First-principles data

a calculation of effective masses (r2SCAN on HSE06's structure, without spin-orbit coupling) run on defect chalcopyrite HgGa2S4 finished: smallest principal effective mass of holes = 1.15 m0, hole effective mass in the heaviest direction = 1.38 m0, energy separation to the next band at the valence band maximum = 0.00 eV, closest approach in energy of the next band to the lowest conduction band in the vicinity of the CBM = 1.89 eV, minimum splitting between the top two valence bands near the VBM = 0.00 eV